Calculated properties

According to GGA-PBEsol, the (11-20) surface of Ba6Pd2Zn (space group P-31m) (11.8 Å film) has a specific surface energy of 0.50 J m-2.
At the GGA-PBEsol level, the YPt2Al (11-20) surface (space group R-3m) (8.7 Å thick) shows a specific surface energy of 1.60 J m-2.
At the GGA-PBEsol level, the CsLiPbSe2 (100) surface (space group C2/m) (7.6 Å thick) shows a specific surface energy of 0.07 J m-2.
At the BLYP level, the ScHfCu (110) surface (space group I4mm) (4.4 Å thick) (remark: doubtful: it includes the strain energy of another functional's geometry) shows a specific surface energy of 1.24 J m-2.
At the r2SCAN+SOC level, the L21 ScPt2In (110) surface (9.2 Å thick) (remark: doubtful: it includes the strain energy of another functional's geometry) shows a specific surface energy of 1.14 J m-2.
At the r²SCAN level, the ScAgSe2 (100) surface (space group P212121) (4.0 Å thick) shows a specific surface energy of 0.28 J m-2.
According to GGA-PBEsol, the (11-20) face of cesium hexafluoroaurate(V) (CsAuF6) (space group R-3m) (4.0 Å thick) has a specific surface energy of 0.07 J m-2.
According to r2SCAN+rVV10, the VIrGa (10-10) surface (space group P-62m) (18.6 Å thick) (remark: doubtful: the cells may be in different spin or electronic states, so their differences needn't come from the stated change) has a specific surface energy of 2.85 J m-2.